{"compound": "LaZrCo2Si2", "space_group": "P-3m1, trigonal", "method": "DFT-PBEsol", "theoretical band gap [eV]": 0.00}
{"compound": "ordered Ta0.5Nb0.5Cr2", "space_group": "F-43m, cubic", "method": "revTPSS", "theoretical band gap [eV]": 0.00}
{"compound": "MgNb2C", "space_group": "R-3m, rhombohedral", "method": "OFR2", "volume [Å³/atom]": 15.8}
{"compound": "TiNi4", "space_group": "R-3m, rhombohedral", "method": "HISS", "magnetic moment [μB/atom]": 0.62}